## largely disordered CaPt/a-Al$_2$O$_3$ interface
r2SCAN results
remark: a learned potential made the glass
vacuum WF of the gate electrode with the dielectric removed: 2.772 eV
work per unit area to separate the interface without relaxation: 3.295 J m-2

## crystalline Rh$_3$Zr/a-HfO$_2$ interface
r2SCAN results
remark: a learned potential made the glass
vacuum WF of the gate electrode with the dielectric removed: 3.836 eV
work per unit area to separate the interface without relaxation: 3.194 J m-2

## crystalline Cu$_3$Ta/a-HfO$_2$ interface, interfacial oxygen 4.5 nm⁻²
r2SCAN results
remark: a learned potential made the glass
vacuum WF of the gate electrode with the dielectric removed: 5.087 eV
work per unit area to separate the interface without relaxation: 3.040 J m-2

## crystalline Ta$_3$MoN$_4$/a-ZrO$_2$ interface, interfacial oxygen 2 nm⁻²
r2SCAN results
remark: a learned potential made the glass
vacuum WF of the gate electrode with the dielectric removed: 5.993 eV
work per unit area to separate the interface without relaxation: 2.441 J m-2

## largely disordered LaZr on amorphous Al2O3 with 4.5 O/nm² between them
r2SCAN results
remark: a learned potential made the glass
vacuum WF of the gate electrode with the dielectric removed: 2.724 eV

## crystalline AlMo/a-Al$_2$O$_3$ interface, interfacial oxygen 2 nm⁻²
r2SCAN results
remark: a learned potential made the glass
vacuum WF of the gate electrode with the dielectric removed: 4.629 eV
work per unit area to separate the interface without relaxation: 1.807 J m-2

## Ti$_3$Tl/a-HfO$_2$ interface
r2SCAN results
remark: a learned potential made the glass
vacuum WF of the gate electrode with the dielectric removed: 3.514 eV
work per unit area to separate the interface without relaxation: 2.747 J m-2

## crystalline TiN on amorphous ZrO2
r2SCAN results
remark: a learned potential made the glass
vacuum WF of the gate electrode with the dielectric removed: 2.593 eV
work per unit area to separate the interface without relaxation: 1.636 J m-2

## crystalline TaZrN$_2$/a-HfSiO$_4$ interface
r2SCAN results
remark: a learned potential made the glass
vacuum WF of the gate electrode with the dielectric removed: 4.296 eV
work per unit area to separate the interface without relaxation: 0.794 J m-2

## CrSi$_3$/a-ZrO$_2$ interface
r2SCAN results
remark: a learned potential made the glass
vacuum WF of the gate electrode with the dielectric removed: 4.723 eV
work per unit area to separate the interface without relaxation: 1.795 J m-2

## crystalline W3HfC4 on amorphous HfO2 with 2 O/nm² between them
r2SCAN results
remark: a learned potential made the glass
vacuum WF of the gate electrode with the dielectric removed: 5.471 eV
work per unit area to separate the interface without relaxation: 3.432 J m-2

## crystalline Hf$_3$ZrN$_4$/a-Al$_2$O$_3$ interface, interfacial oxygen 7 nm⁻²
r2SCAN results
remark: a learned potential made the glass
vacuum WF of the gate electrode with the dielectric removed: 4.804 eV

## crystalline Mo$_3$Nb/a-HfO$_2$ interface, interfacial oxygen 7 nm⁻²
r2SCAN results
remark: a learned potential made the glass
vacuum WF of the gate electrode with the dielectric removed: 5.509 eV
work per unit area to separate the interface without relaxation: 3.051 J m-2

## Bi$_3$Co/a-Al$_2$O$_3$ interface
r2SCAN results
remark: a learned potential made the glass
vacuum WF of the gate electrode with the dielectric removed: 4.033 eV
work per unit area to separate the interface without relaxation: 0.190 J m-2

## crystalline AlTa on amorphous ZrO2 with 7 O/nm² between them
r2SCAN results
remark: a learned potential made the glass
vacuum WF of the gate electrode with the dielectric removed: 4.547 eV
work per unit area to separate the interface without relaxation: 2.647 J m-2

## Cu$_3$Hf/a-ZrO$_2$ interface
r2SCAN results
remark: a learned potential made the glass
vacuum WF of the gate electrode with the dielectric removed: 3.877 eV
work per unit area to separate the interface without relaxation: 2.524 J m-2

## PtRu/a-HfO$_2$ interface
r2SCAN results
remark: a learned potential made the glass
vacuum WF of the gate electrode with the dielectric removed: 4.993 eV
work per unit area to separate the interface without relaxation: 1.785 J m-2

## crystalline Re/a-Al$_2$O$_3$ interface, interfacial oxygen 7 nm⁻²
r2SCAN results
remark: a learned potential made the glass
vacuum WF of the gate electrode with the dielectric removed: 5.600 eV
work per unit area to separate the interface without relaxation: 1.153 J m-2

## crystalline Pd3Mo on amorphous Al2O3
r2SCAN results
remark: a learned potential made the glass
vacuum WF of the gate electrode with the dielectric removed: 4.736 eV
work per unit area to separate the interface without relaxation: 1.478 J m-2

## crystalline MoOs/a-Al$_2$O$_3$ interface
r2SCAN results
remark: a learned potential made the glass
vacuum WF of the gate electrode with the dielectric removed: 4.678 eV
work per unit area to separate the interface without relaxation: 2.347 J m-2

## Ni3Ga on amorphous HfO2
r2SCAN results
remark: a learned potential made the glass
vacuum WF of the gate electrode with the dielectric removed: 4.285 eV
work per unit area to separate the interface without relaxation: 1.593 J m-2

## crystalline VN/a-HfSiO$_4$ interface
r2SCAN results
remark: a learned potential made the glass
vacuum WF of the gate electrode with the dielectric removed: 3.431 eV
work per unit area to separate the interface without relaxation: 1.027 J m-2

## largely disordered Cr$_3$Ca/a-HfO$_2$ interface
r2SCAN results
remark: a learned potential made the glass
vacuum WF of the gate electrode with the dielectric removed: 2.971 eV
work per unit area to separate the interface without relaxation: 4.213 J m-2

## Y$_3$Pt/a-Al$_2$O$_3$ interface
r2SCAN results
remark: a learned potential made the glass
vacuum WF of the gate electrode with the dielectric removed: 2.948 eV

## crystalline MoTaC2 on amorphous ZrO2 with 7 O/nm² between them
r2SCAN results
remark: a learned potential made the glass
vacuum WF of the gate electrode with the dielectric removed: 5.674 eV

## crystalline NbTiC$_2$/a-HfO$_2$ interface, interfacial oxygen 2 nm⁻²
r2SCAN results
remark: a learned potential made the glass
vacuum WF of the gate electrode with the dielectric removed: 5.742 eV
work per unit area to separate the interface without relaxation: 3.673 J m-2

## Sb$_3$Al/a-Al$_2$O$_3$ interface
r2SCAN results
remark: a learned potential made the glass
vacuum WF of the gate electrode with the dielectric removed: 4.350 eV
work per unit area to separate the interface without relaxation: 0.977 J m-2

## largely disordered MgNi/a-HfO$_2$ interface, interfacial oxygen 2 nm⁻²
r2SCAN results
remark: a learned potential made the glass
vacuum WF of the gate electrode with the dielectric removed: 3.786 eV
work per unit area to separate the interface without relaxation: 3.693 J m-2

## largely disordered MoTl on amorphous HfO2 with 4.5 O/nm² between them
r2SCAN results
remark: a learned potential made the glass
vacuum WF of the gate electrode with the dielectric removed: 4.435 eV

## crystalline Nb$_3$Ta/a-ZrO$_2$ interface
r2SCAN results
remark: a learned potential made the glass
vacuum WF of the gate electrode with the dielectric removed: 3.760 eV
work per unit area to separate the interface without relaxation: 3.327 J m-2

## crystalline OsRh/a-HfSiO$_4$ interface, interfacial oxygen 7 nm⁻²
r2SCAN results
remark: a learned potential made the glass
vacuum WF of the gate electrode with the dielectric removed: 6.127 eV
work per unit area to separate the interface without relaxation: 0.705 J m-2

## NiW/a-Al$_2$O$_3$ interface
r2SCAN results
remark: a learned potential made the glass
vacuum WF of the gate electrode with the dielectric removed: 4.447 eV
work per unit area to separate the interface without relaxation: 1.862 J m-2